DFT results

- amorphous SiO2 with 4.1 OH per nm², band of the Si-O stretch of OH bonded to Si (the lower in wavenumber of 2 such; one mode per cell) at the reacting site after the step O-H* + SiMe3(NMe2) → O-SiMe2(NMe2)* + CH4, 1.5 nm² cell: rev-vdW-DF2 (remark: not checked against measurements; one small patch, and a learned potential made the glass; the product may have lower forms) IR intensity per cell with the field normal to the surface 5.1 km/mol